DFT results

compound  symmetry  system  functional  remark  result
amorphous Ga-Zn-O with Ga:Zn = 1:2  -  O atom (bonded to 1 Ga and 2 Zn; 3.03 Å from the defect) at interstitial H (charge -1; as H on metal; nearest metals Zn at 1.7 Å, Ga at 1.7 Å, Zn at 2.7 Å, Zn at 3.0 Å and Zn at 3.1 Å)  HSE06 on r²SCAN geometries  such values missed their lab check; a learned potential made the glass; usually not the lowest form at this charge  ¹⁷O NMR quadrupolar coupling parameter C_Q 5.22 MHz
clean Rh(111)  -  Si atom (in C2H6Si; bonded to 2 C, and to 3 Rh of the surface) of the adsorbed product of the step SiMe3* → SiMe2* + Me* (earlier: SiMe3(NMe2) dissociates at its bond to NMe2), coverage 1.01 per nm²  r²SCAN on r²SCAN+rVV10 geometries  the product may have lower forms  ground-state Bader charge of Si 2.05 e; QTAIM charge of Si in the presence of the core hole, including the hole's charge 0.90 e; adsorbate Bader electron gain in the core-hole state (overstates charge transfer) 1.55
rutile GeO$_2$  P4$_2$/mnm, No. 136  Al-vacancy pair ($\mathrm{Al_{Ge}}$–$\mathrm{V_{O}}$), in its lowest form at each charge  DFT-HSE06  not checked against measurements  relaxation volume (charge state +1, electron reservoir at the VBM) 1.4 Å^3; relaxation volume ΔV$_{rel}$ of the +1 charge state, Fermi energy at the conduction band edge 9.8 Å^3; dE_f/dε_∥ ((001) biaxial strain, tension positive, charge state +1, E$_F$ = E$_{VBM}$) -18 meV/%; strain derivative of the defect formation energy under uniaxial tension along [100], charge state +1, Fermi level at the VBM -5 meV/%
amorphous In-Zn-O with In:Zn = 5:1  -  O atom (neighbours In at 2.11 Å (which has 6 O), In at 2.11 Å (5 O), In at 2.22 Å (5 O), In at 2.46 Å (6 O)), defect-free, quenched sample 4, 1 eV broadening, energy scale calibrated to ZnO's measured peak  LAK with a full core hole on r²SCAN geometries  not checked against measurements; a learned potential made the glass  cross section at the 1st of 3 maxima in the O K-edge NEXAFS spectrum 1.05 Mb; peak absorption cross section at the oxygen K edge (2nd peak out of 3) 0.72 Mb; peak absorption cross section σ$_{peak}$ at the oxygen K edge (3rd peak out of 3) 0.32 Mb
gas-phase decomposition of the GaCl$_2$(NiPr$_2$)⁻ anion to NiPr$_2$⁻ and neutral GaCl$_2$  -  -  ωB97M-V//ωB97X-D3(BJ)  not checked against measurements  dissociation energy at 0 K 3.55 eV
amorphous 10:1:1 indium-gallium-zinc oxide  -  In atom (bonded to 6 O; 3.79 Å from the defect) at an O vacancy holding one H (charge -1; as H on metal; the missing O was bonded to 2 In and 1 Ga; nearest metals In at 1.6 Å, In at 2.1 Å, Ga at 2.4 Å, Zn at 3.6 Å and In at 3.9 Å)  DFT-r2SCAN  not checked against measurements; a learned potential made the glass; it may ionize in a larger cell; metals trap two of the electrons, and in HSE06 such forms are almost never as stable as charge +1; without the cell's charged background, about 0.2 eV higher per unit of positive charge; with the core hole its sign may differ  In 1s BE shift (initial state only) vs. mean In BE of the defect-free film -0.32 eV; In 1s binding energy shift in the initial-state approximation, relative to the same atom without the defect 0.00 eV
amorphous 1:3:2 indium-gallium-zinc oxide  -  Ga atom (bonded to 4 O; 2.53 Å from the defect) at an O vacancy (charge +2; the missing O was bonded to 1 In and 2 Ga; nearest metals Ga at 2.4 Å, In at 2.5 Å, Ga at 2.5 Å, Zn at 2.9 Å and Zn at 3.3 Å)  HSE06 on r²SCAN geometries  such values missed their lab check; a learned potential made the glass  ⁷¹Ga quadrupole coupling constant (C_Q) -31.1 MHz
CdF$_2$(s)  Fm-3m  etch reaction CdF2(s) + 2 H(Me2amd)(g) → Cd(Me2amd)2(g) + 2 HF(g) (Me2amd = N,N'-dimethylacetamidinate)  rev-vdW-DF2//r²SCAN+rVV10  only r2SCAN+rVV10 has a lab check's verdict  ΔE$_{overall}$ per atom removed 2.49 eV
a-Si$_2$N$_2$O bearing 1.7 NH$_2$, 3.4 OH and 3.4 NH per nm²  -  recoil ejection of H from the surface, kick along the outward normal to the H atom, which has 1 H-O bond to the surface and lies 1.06 Å below the highest atom, 1.18 nm² cell at 0 K  PBEsol on r²SCAN geometries  not checked against measurements; a learned potential made the glass  frozen-geometry removal energy E$_{rem}$ of neutral H 5.37 eV
C  Fd-3m, No. 227  Mg-Sn pair ($\mathrm{Mg_{C}}$–$\mathrm{Sn_{C}}$), charge -1, spin 1/2, about C1 symmetry, nucleus: C with 3 C at 1.49 to 1.53 Å and 1 Mg at 2.00 Å, 2.14 Å from the atom with the most spin  DD-PBE0 on HSE06 geometries  -  isotropic HFCC for ¹³C 165 MHz; dipolar part of the ¹³C hyperfine interaction, (A∥ − A$_{iso}$)/2 34.7 MHz; Voronoi atomic spin population ρ 0.294 electrons
wurtzite BeO  P6$_3$mc, No. 186  $\mathrm{V_{O}}$-mediated $\mathrm{Cl_{O}}$ diffusion, path: the lowest for long-range travel within one plane, charge +1  DFT-HSE06  a rival form or path lies close; not checked against measurements  lowest eigenvalue of the saddle-point elastic dipole tensor relative to the orientation-averaged ground state (positive for lattice expansion) 1.5 eV; intermediate principal value of the saddle-point elastic dipole tensor relative to the orientation-averaged ground state (positive = expansive) 5.0 eV; largest principal value of the saddle-point elastic dipole tensor relative to the orientationally averaged ground-state dipole tensor (positive for lattice expansion) 13.7 eV
a Si dangling bond (backed by three O) near the interface of SiO2 on Si(001) (model 4)  -  3.3 Å into the amorphous SiO2 from interface 1, total charge 0, reaction: Si• + H2O → Si-OH + H  r²SCAN+rVV10  one path at one site in one model; the bonds that change differ from those named; only one step of a longer route, starting from an intermediate; not checked against measurements  E$_{FS}$ − E(DB⁰) − E(H$_2$O, gas) -0.86 eV
ZnInGaO4  R3m  interstitial Mg, ordered model, charge +2, no free-carrier scattering, 1e20 defects/cm³  HSE06 (partly with r²SCAN force constants) + T-matrix and Boltzmann transport  the same calculation in r2SCAN missed its lab check on dopants that give free carriers; the defect's scattering is probably a little low; the real, disordered material conducts heat much less well  lattice thermal conductivity along the c axis at 300 K 15.0 W/mK
an O vacancy with added F near the interface of amorphous Al2O3 on monolayer MoS2  -  1.5 Å into the amorphous Al2O3 from interface 1  HSE06+D3(BJ)  one site in one model  total spin magnetic moment (q = +1) 0.00 Bohr magnetons; length of the shortest bond formed by the F atom, with Al, charge state +1 1.795 Å; q$_{IAO}$(F), charge state +1 -0.51 e
wet-chemical oxidation of the Si-H bond in SiH$_2$(OH)-H with an aqueous H$_2$O$_2$ solution  -  3 further explicit waters, etchant at 1 mol/L, multistep oxidation  r²SCAN-D4/SMD//B3LYP-D4  this method missed its lab check  Gibbs free energy barrier at 25 °C (largest rise from the reactants or any preceding minimum) 70.3 kJ/mol; log10 of the pseudo-first-order Eyring rate constant per bond in s⁻¹ at 25 °C and 1 mol/L etchant 0.5
Si(111), with one H on each top Si atom, after 7.8 exchanges per nm² of H for Br  -  one impact of a neutral 25 eV Ar atom, incident along the normal, aimed at a point 0.1 Å from the highest Si atom, on a line that passes 0.10 Å from Br 2.2 Å above the top and 0.10 Å from Si at the top, slab at 0 K  r²SCAN molecular dynamics  not checked against measurements; one trajectory, not a mean  number of ruptured slab bonds left unhealed between the remaining atoms after relaxation 4; number of new bonds in the slab between the atoms that remain, after relaxing 9
reaction Al(N(CH3)2)(dmap)* → Al(dmap)* + N(CH3)2* on Al/Cu-terminated η2-CuAl(001) (axes b < c < a)  -  dmap: 1-dimethylamino-2-propoxide  RPBE//rev-vdW-DF2  -  activation energy from the adsorbed reactant 0.98 eV
zircon-type HfSiO$_4$  -  P-H pair ($\mathrm{P_{Si}}$–$\mathrm{H_{i}}$), charge -1, spin 1/2, about C1 symmetry, nucleus: O with 1 P at 1.78 Å and 2 Hf at 2.09 to 2.23 Å, 1.78 Å from the atom with the most spin  DD-PBE0 on HSE06 geometries  this charge is never the stable one  ¹⁷O hyperfine coupling (A$_{xx}$ + A$_{yy}$ + A$_{zz}$)/3 -111 MHz; ¹⁷O anisotropic HFCC A$_{aniso}$ (A∥ = A$_{iso}$ + 2A_aniso) -12.6 MHz; ¹⁷O quadrupole coupling constant -5.13 MHz; Voronoi atomic spin population ρ 0.097 electrons
the aqueous cleavage of the Si-N bond of Si(OH)3-NHSi(NH2)3 (a cluster model of silicon nitride) by acid hydrolysis with H3O⁺  -  3 further explicit waters, etchant at 1 mol/L, associative path  ωB97M-V/SMD//B3LYP-D4  this method missed its lab check  G(reactant complex) − G(separated reactants) at 25 °C -22.8 kJ/mol; first transition-state free energy referenced to the reactants at infinite separation (silicon–oxygen bond formation, 25 °C) 29.8 kJ/mol; ΔG of the first intermediate (adduct) vs. separated reactants at 25 °C 13.7 kJ/mol; ΔG of TS2 vs. separated reactants (H transfer, 25 °C) 23.8 kJ/mol; Gibbs free energy of the second intermediate (adduct) relative to the separated reactants at 25 °C -9.2 kJ/mol; ΔG(TS3, Si–N cleavage) vs. separated reactants at 25 °C -4.2 kJ/mol
interstitial H near the interface of h-BN on monolayer WSe2  -  3.3 Å into the h-BN from interface 2, bonded to 1 N at charge +1, bonded to 2 B at charge -1  TASK  one site in one model; a metastable level in HSE06; includes a wider rearrangement of the stack; not converged with the cell's size; the same calculation in HSE06 missed its lab check  trap energy above the valence band of 1L WSe$_2$, 0/-1 transition 0.39 eV
added nitrogen atom in amorphous TaC  -  mean over cells, without zero-point energy  RPBE on rescaled r²SCAN geometries  not checked against measurements; the glass itself settled at a site, which makes this unsure; a cell of the glass isn't fully settled; the settled glass's own saddles weren't calculated, which makes the barrier unsure; a most stable site has a host atom moved to another place, and a lower one may have been missed; the chain of hops may not join up in DFT; a site's energy may be too low, if the glass itself settled; an unconverged hop may be higher; for H in metallic glasses such barriers are mostly above the measured ones; a learned potential made the glass  diffusion barrier 3.49 eV
product complex of the gas-phase protolysis Ir(CH2CHCHCH2)Cp + HI → Ir(CH2CHCHCH2)I + CpH  -  singlet  ωB97X-D3(BJ)  -  r(Ir–C) of the scissile bond 2.14 Å; MBO(Ir–C) for the bond broken during the reaction 2.29; r(H–I) of the scissile bond 2.82 Å; MBO(H–I) for the bond broken during the reaction 0.00; r_Ir–I (bond formed during the reaction) 2.66 Å; Mayer bond order of the new Ir–I bond made by the reaction 0.76
intermediate of the gas-phase ligand exchange TaH3Cp2 + AlCl3 → TaH3CpCl + AlCpCl2  -  singlet, with both the old and the new bonds  ωB97X-D3(BJ)  -  molar entropy at 298 K and 1 bar referenced to the isolated reactants -164.0 J/(mol K); Ta–Al bond length (additional bond between the reactants) 3.04 Å; Mayer bond order (MBO) of the additional Ta–Al bond linking the reactants 0.24; H–Al bond length (additional bond between the reactants) 1.68 Å; Mayer bond order (MBO) of the additional H–Al bond linking the reactants 0.35; Hirshfeld partial charge summed over the first reactant's atoms 0.27 e
Sn at the coincidence boundary between Mo (110) and hexagonal wurtzite AlN (000-1) terminated by N  -  one solute atom per 0.84 nm², matched at 6:5 surface cells, rotated by 19.5°, AlN strained by 1.4% and -0.6%  DFT-r2SCAN  not checked against measurements; an idealized interface, with no sites tried inside the AlN; includes a transfer of charge that parted faces wouldn't have  fracture-surface segregation energy of a solute from a substitutional site in bulk Mo to the AlN fracture surface, negative if bound -3.68 eV
Y$_3$Al$_5$O$_{12}$ garnet  -  Nb substituting for Y ($\mathrm{Nb_{Y}}$)  r²SCAN with HSE06 band edges  less sure for a partly filled d or f shell; the carriers may be the host's own; a charge may not be stable; the host's gap may be too narrow  ε(0/1-) − E$_v$ 5.94 eV; E$_c$ − ε(0/1-) 0.32 eV
amorphous In-Ga-Zn oxide (In:Ga:Zn = 3:2:1)  -  O atom (bonded to 1 In and 2 Ga at 1.83 to 2.13 Å), defect-free, quenched sample 3  r²SCAN with semicore states  such values missed their lab check; a learned potential made the glass  ¹⁷O NMR quadrupolar coupling parameter C_Q 6.16 MHz
Ga1 N1  -  Fe-N pair ($\mathrm{Fe_{Ga}}$–$\mathrm{N_{i}}$), net spin 4 μB at charge +2 and 3 μB at charge +1  HISS  may be a broken-symmetry spin state; such values missed their lab check  relaxation energy in charge state +2, from the equilibrium geometry of charge state +1 1.03 eV; HR factor, q = +2, starting at the q = +1 geometry 39; effective harmonic phonon energy of the q = +2 potential energy curve in the +2/+1 configuration coordinate diagram 24 meV; relaxation energy in charge state +1, from the equilibrium geometry of charge state +2 1.32 eV; HR factor, q = +1, starting at the q = +2 geometry 31; effective harmonic phonon energy of the q = +1 potential energy curve in the +2/+1 configuration coordinate diagram 40 meV
sapphire (Al$_2$O$_3$)  -  Ga-H pair ($\mathrm{Ga_{Al}}$–$\mathrm{H_{i}}$), charge 0, spin 1/2, about C3 symmetry, nucleus: H with 1 Ga at 1.86 Å, 1 Al at 1.96 Å and 6 O at 2.02 to 2.07 Å, part of the defect and with the most spin  DFT-HSE06  this charge is never the stable one  smallest-magnitude principal value of the ¹H hyperfine tensor 1374 MHz; ¹H hyperfine parameter A$_2$ (principal values ordered by magnitude) 1374 MHz; largest-magnitude principal value of the ¹H hyperfine tensor 1398 MHz
Zn on Si's site near the interface of amorphous SiO2 on amorphous InGaZnO4  -  0.5 Å into the amorphous SiO2 from interface 2, at a site bonded to 4 O  DFT-HSE06  one site in one model  total spin magnetic moment (q = -1) 1 Bohr magnetons; length of the shortest bond formed by the Zn atom, with O, charge state -1 1.826 Å; q$_{IAO}$(Zn), charge state -1 1.53 e; largest atomic Hirshfeld spin population, on O, charge state -1 0.85 Bohr magnetons
amorphous Ga-Zn-O with Ga:Zn = 5:1  -  O atom (bonded to 3 Ga at 1.85 to 1.98 Å), defect-free, quenched sample 4  r²SCAN with semicore states  such values missed their lab check; a learned potential made the glass  ¹⁷O NMR quadrupolar coupling parameter C_Q 6.14 MHz
reaction Ru(acac)2(CO)2* → Ru(acac)2(CO)* + CO* on Al-terminated RuAl(100) precovered with 1.9 CH3CH(CH2)CH3 per nm²  -  1.61 nm² cell, acac: acetylacetonate  harmonic transition-state theory on RPBE//rev-vdW-DF2  may be too fast, as any rise to the separated fragments isn't counted  decadic logarithm of the forward rate coefficient in s⁻¹ at 200 °C -3.3; decadic logarithm of the forward rate coefficient in s⁻¹ at 300 °C -0.7; decadic logarithm of the forward rate coefficient in s⁻¹ at 400 °C 1.1; decadic logarithm of the reactive sticking coefficient at 300 °C in the absence of blocking by the layer -14.0
reaction NH$_3$* → NH$_2$* + H* on Ir(111) precovered with 1.9 hfac per nm²  -  1.61 nm² cell, hfac: hexafluoroacetylacetonate  harmonic transition-state theory on rev-vdW-DF2  this method missed its lab check on clean surfaces' barriers  decadic logarithm of the forward rate coefficient in s⁻¹ at 200 °C -1.5; decadic logarithm of the forward rate coefficient in s⁻¹ at 300 °C 1.1; decadic logarithm of the forward rate coefficient in s⁻¹ at 400 °C 2.9